First-principles data

Within DFT-PBEsol, ordered TiSi0.5Ge0.5 [C2/m] (biaxially strained by +0.5% in the (100) plane) is found to have a N(E) within ~0.2 eV of E_F of 0.533 states/eV per atom, an E(ε) − E(0) of 0.296 meV per atom and a mean in-plane stress (negative in compression) of 0.716 GPa.
Cd3SnSeTe3 [R3m] was studied in DFT (LDA), where its N(E) within ~0.2 eV of E_F equals 0.179 states/eV per atom.
Within PBEsol+SOC, ScNbMnFe [P42/mmc] (biaxially strained by +4.5% in the (001) plane) is found to have a N(E) within ~0.2 eV of E_F of 0.926 states/eV per atom, a largest on-site spin moment of 0.637 μB and a largest magnitude of the atomic orbital moment μ_L of 0.020 μB.
Within DFT (LDA), ZrGa2-type TiAl2 is found to have a N(E) within ~0.2 eV of E_F of 0.449 states/eV per atom.
FeMn3Ni3 [R3m] (-0.8% strain applied along the [0001] axis) was studied in v2-sregTM, where its N(E) within ~0.2 eV of E_F equals 1.494 states/eV per atom.
Within SG4, Cu2CdGeSe2Te2 [Fmm2] is found to have a N(E) within ~0.2 eV of E_F of 0.069 states/eV per atom.
LuCuNiGe2 [I-4m2] was studied in PBEsol+SOC, where its N(E) within ~0.2 eV of E_F equals 0.374 states/eV per atom.
Within DFT-r2SCAN, NbMoMgC [P-3m1] (at the lattice parameters of NbMoInC) is found to have a N(E) within ~0.2 eV of E_F of 0.609 states/eV per atom.
Ni5Cu2Au2 [Immm] (biaxially strained by +2% in the (001) plane) was studied in DFT-PBEsol, where its N(E) within ~0.2 eV of E_F equals 1.406 states/eV per atom, its spin polarization P close to the Fermi level equals -61.92 %, its largest on-site spin moment equals 0.366 μB and its mean in-plane stress (negative in compression) equals 6.117 GPa.
Within DFT-r2SCAN, Ta4MgC2As [P-6m2] is found to have a N(E) within ~0.2 eV of E_F of 0.349 states/eV per atom, a Hill shear modulus of 109.4 GPa, a Hill-averaged Young's modulus of 266.1 GPa, a C11 of 298.3 GPa, a C12 of 50.70 GPa and a C13 of 112.2 GPa.
BaZnCd6 [P4/mmm] (biaxially strained by +2% in the (110) plane) was studied in DFT-PBEsol, where its N(E) within ~0.2 eV of E_F equals 0.472 states/eV per atom, its E(ε) − E(0) equals 3.706 meV per atom and its mean in-plane stress (negative in compression) equals 1.196 GPa.
Within MS2, Mg4Rh2IrAu [R-3m] is found to have a N(E) within ~0.2 eV of E_F of 0.369 states/eV per atom.
Within DFT-HSE06, AgAuNiSn [P3m1] is found to have a N(E) within ~0.2 eV of E_F of 0.242 states/eV per atom and a ⟨v_F⟩ of 5.836 10⁵ m/s.
Within DFT-HSE06, LaZnIn [P63mc] is found to have a N(E) within ~0.2 eV of E_F of 0.112 states/eV per atom.
FeAl6Ge2 [P-62m] was studied in AM05, where its N(E) within ~0.2 eV of E_F equals 0.285 states/eV per atom.
Within optB88-vdW, ScAuCd [P4/mmm] is found to have a N(E) within ~0.2 eV of E_F of 0.623 states/eV per atom.